r²SCAN predicts that Pt₆Bi₂As [C2/m] has a platinum 5d density of states at the Fermi energy per eV per platinum atom of 0.63, a bismuth 6s density of states at the Fermi energy per eV per bismuth atom of 0.037, a bismuth 6p density of states at the Fermi energy per eV per bismuth atom of 0.48, an arsenic 4s density of states at the Fermi energy per eV per arsenic atom of 0.14 and an arsenic 4p density of states at the Fermi energy per eV per arsenic atom of 0.44.

r²SCAN gives AuZn [P2/m] a ħω_p of 9.10 eV, a square root of the mean-square Fermi velocity of 14.8 ×10⁵ m/s, a ρ·λ of 8.98 ×10⁻¹⁶ Ω m², a plasma frequency along the direction where it is lowest of 8.94 eV, a highest plasma frequency ω_p in any direction of 9.33 eV and a product of resistivity and electron mean free path along the most favourable axis of 8.65 ×10⁻¹⁶ Ω m².

r²SCAN predicts that Na₂IrH₅ [Pnma] has a heat of formation of -0.40 eV atom⁻¹.

r²SCAN predicts that Ca₂Cu₃AuGa₄ [P4̄m2] has a closest Cu–Ga contact distance of 2.40 Å, a closest Au–Ga contact distance of 2.53 Å and a closest Ca–Ga contact distance of 3.19 Å.

r²SCAN gives Y3Co2Si7 [Amm2] a ρ × λ (worst axis) of 47.3 ×10⁻¹⁶ Ω m².

HSE06 gives uvarovite (Ca₃Cr₂Si₃O₁₂) a calculated energy gap of 5.36 eV.

r²SCAN gives Nb₃W₄Mo₄ [C2/m] an unscreened intraband plasma energy of 7.02 eV, a lowest principal unscreened plasma frequency of 6.73 eV, a lowest volume plasmon energy E_p of 10.84 eV, a −ε′/ε″ (633 nm) of 0.12, a solar-weighted absorptance of an optically thick sample of 34 % and a fraction of daylight transmitted by a 10-nm-thick film of 17 %.

r²SCAN+rVV10 gives Cs2NaPmCl6 [Fm-3m] an atomic volume of 31.3 Å³ per atom.

r²SCAN+rVV10 predicts that Ba₃SiO [Pm3̄m] has a mean Bader charge on barium atoms of 1.22 e, a mean Bader charge on silicon atoms of -2.17 e and a mean Bader charge on oxygen atoms of -1.49 e.

r²SCAN+U+rVV10 predicts that Mn2TiO6 [C2/m] has a valence-band density-of-states effective mass of 10 m_0, a valence band effective density of states N_v at 300 K of 7.9e+20 per cm³ and an energy separation to the next valence band of the same spin of 0.01 eV.

r²SCAN gives half-Heusler HfNiSi a shear elastic modulus of 97.4 GPa, an E of 244 GPa, a Poisson coefficient of 0.25, a ρ of 9.26 g cm⁻³, a bulk modulus under hydrostatic loading of 166 GPa and an A_U of 0.00.

r²SCAN+rVV10 gives Tl₂AgSn₃S₈ [R3m] an atomic volume of 27.1 Å³ per atom.

r²SCAN gives Y7Co2Se2 [Imm2] an yttrium 4d density of states at the Fermi energy per eV per yttrium atom of 0.66, a cobalt 3d density of states at the Fermi energy per eV per cobalt atom of 0.30 and a selenium 4p density of states at the Fermi energy per eV per selenium atom of 0.044.

r²SCAN predicts that Li₃Mn₂TaS₆ [C2/m] has a calculated minimum direct band gap of 0.63 eV and a calculated band gap with SOC of 0.56 eV.

r²SCAN gives double perovskite Sr₂MgOsO₆ a μ_Os of 0.90 μ_B.

r²SCAN+rVV10 shifted to the HSE06 gap predicts that GeSbSe [Pnna] has a refractive index n (λ → ∞) of 3.22, an electronic dielectric constant of 10.4, a RI at 589 nm of 4.30, a zero-frequency electronic birefringence Δn(0) of 0.082, a birefringence at a wavelength of 589 nm of 0.612 and a direct absorption onset at α = 1 μm⁻¹ of 1.76 eV.